{"formula": "BaLaNi2As2", "sg": "P-3m1, trigonal", "xc": "r²SCAN", "resistivity from phonons at 300 K (in the basal plane) [μΩ cm]": 16.77, "resistivity from phonons at 300 K (along c) [μΩ cm]": 380.3, "electron-phonon coupling constant λ": 0.230, "electrons' mean free path at 300 K [nm]": 10.96}
{"formula": "ZrV", "sg": "P4/nmm, tetragonal", "xc": "PBEsol", "resistivity from phonons at 300 K (in the basal plane) [μΩ cm]": 35.89, "resistivity from phonons at 300 K (along c) [μΩ cm]": 64.53, "electron-phonon coupling constant λ": 0.749, "electrons' mean free path at 300 K [nm]": 2.329}
{"formula": "Cu3Ag", "sg": "I4/mmm, tetragonal", "xc": "PBEsol", "resistivity from phonons at 300 K (in the basal plane) [μΩ cm]": 2.132, "resistivity from phonons at 300 K (along c) [μΩ cm]": 1.979, "electron-phonon coupling constant λ": 0.139, "electrons' mean free path at 300 K [nm]": 36.44}
{"formula": "HfZr2Cu", "sg": "P4/mmm, tetragonal", "case": "using the HfZr2Ag cell parameters", "xc": "PBEsol", "resistivity from phonons at 300 K (in the basal plane) [μΩ cm]": 37.27, "resistivity from phonons at 300 K (along c) [μΩ cm]": 51.33, "electron-phonon coupling constant λ": 0.300, "electrons' mean free path at 300 K [nm]": 5.791}
{"formula": "BaLa", "sg": "P-3m1", "case": "on the lattice of BaSr", "xc": "r²SCAN", "remark": "doubtful", "resistivity from phonons at 300 K (in the basal plane) [μΩ cm]": 310.8, "resistivity from phonons at 300 K (along c) [μΩ cm]": 166.2, "electron-phonon coupling constant λ": 1.208, "electrons' mean free path at 300 K [nm]": 1.852}
{"formula": "Hf2MoSb", "sg": "P4/mmm, tetragonal", "xc": "r²SCAN", "resistivity from phonons at 300 K (in the basal plane) [μΩ cm]": 39.62, "resistivity from phonons at 300 K (along c) [μΩ cm]": 22.24, "electron-phonon coupling constant λ": 0.507, "electrons' mean free path at 300 K [nm]": 4.368}
{"formula": "CaIrCuSi2", "sg": "I-4m2, tetragonal", "xc": "r²SCAN", "resistivity from phonons at 300 K (in the basal plane) [μΩ cm]": 13.16, "resistivity from phonons at 300 K (along c) [μΩ cm]": 15.84, "electron-phonon coupling constant λ": 0.320, "electrons' mean free path at 300 K [nm]": 9.733}
{"formula": "VW2", "sg": "P-3m1, trigonal", "xc": "r²SCAN", "resistivity from phonons at 300 K (in the basal plane) [μΩ cm]": 4.994, "resistivity from phonons at 300 K (along c) [μΩ cm]": 4.366, "electron-phonon coupling constant λ": 0.189, "electrons' mean free path at 300 K [nm]": 19.77}
{"formula": "CaSc3", "sg": "P-6m2, hexagonal", "xc": "PBEsol", "remark": "doubtful", "resistivity from phonons at 300 K (in the basal plane) [μΩ cm]": 120.6, "resistivity from phonons at 300 K (along c) [μΩ cm]": 175.4, "electron-phonon coupling constant λ": 0.439, "electrons' mean free path at 300 K [nm]": 1.800}
{"formula": "Ni3GaSi2", "sg": "P6/mmm, hexagonal", "xc": "r²SCAN", "resistivity from phonons at 300 K (in the basal plane) [μΩ cm]": 23.05, "resistivity from phonons at 300 K (along c) [μΩ cm]": 6.073, "electron-phonon coupling constant λ": 0.274, "electrons' mean free path at 300 K [nm]": 11.39}
{"formula": "ordered Mg0.25Cd0.75", "sg": "I4/mmm, tetragonal", "case": "using the MgAg3 cell parameters", "experiment": "unstrained Mg0.25Cd0.75 (ordered hcp, P63/mmc): electron–phonon coupling constant 0.33 (approximate, from point-contact EPI function, point-contact spectroscopy)", "xc": "PBEsol", "resistivity from phonons at 300 K (in the basal plane) [μΩ cm]": 3.256, "resistivity from phonons at 300 K (along c) [μΩ cm]": 3.438, "electron-phonon coupling constant λ": 0.225, "electrons' mean free path at 300 K [nm]": 27.43}
{"formula": "Ca4AlAs", "sg": "P4/mmm, tetragonal", "xc": "PBEsol", "remark": "doubtful", "resistivity from phonons at 300 K (in the basal plane) [μΩ cm]": 82.48, "resistivity from phonons at 300 K (along c) [μΩ cm]": 105.3, "electron-phonon coupling constant λ": 0.204, "electrons' mean free path at 300 K [nm]": 6.386}
{"formula": "NiAu3", "sg": "P4/mmm, tetragonal", "xc": "PBEsol", "resistivity from phonons at 300 K (in the basal plane) [μΩ cm]": 3.207, "resistivity from phonons at 300 K (along c) [μΩ cm]": 3.145, "electron-phonon coupling constant λ": 0.101, "electrons' mean free path at 300 K [nm]": 32.54}
{"formula": "Pt2AuCu5", "sg": "I4/mmm, tetragonal", "xc": "r²SCAN", "resistivity from phonons at 300 K (in the basal plane) [μΩ cm]": 3.296, "resistivity from phonons at 300 K (along c) [μΩ cm]": 2.928, "electron-phonon coupling constant λ": 0.122, "electrons' mean free path at 300 K [nm]": 34.51}
{"formula": "Sr4MgAg", "sg": "P4/mmm, tetragonal", "xc": "r²SCAN", "resistivity from phonons at 300 K (in the basal plane) [μΩ cm]": 28.35, "resistivity from phonons at 300 K (along c) [μΩ cm]": 27.77, "electron-phonon coupling constant λ": 0.323, "electrons' mean free path at 300 K [nm]": 8.168}
{"formula": "Ti3C2", "sg": "R-3m, rhombohedral", "xc": "PBEsol", "resistivity from phonons at 300 K (in the basal plane) [μΩ cm]": 14.46, "resistivity from phonons at 300 K (along c) [μΩ cm]": 27.59, "electron-phonon coupling constant λ": 0.178, "electrons' mean free path at 300 K [nm]": 10.35}